rubidium potassium thallium telluride RbKTl2Te2 (space group P-3m1, no. 164) | r2SCAN+rVV10 | EFG Vzz (Rb) 3.86 ×10²¹ V/m² | rubidium electric field gradient (EFG) asymmetry parameter 0.00 | magnitude of e²qQ/h at the Rb site 12.4 MHz | frequency of the uppermost Rb NQR line 6.22 MHz | EFG Vzz (K) 1.75 ×10²¹ V/m² | potassium electric field gradient (EFG) asymmetry parameter 0.00
Sc4BBr6 (space group Pbam, no. 55) | r2SCAN+rVV10 | EFG Vzz (B) -0.21 ×10²¹ V/m² | boron electric field gradient (EFG) asymmetry parameter 0.44 | magnitude of e²qQ/h at the B site 0.207 MHz | frequency of the uppermost B NQR line 0.107 MHz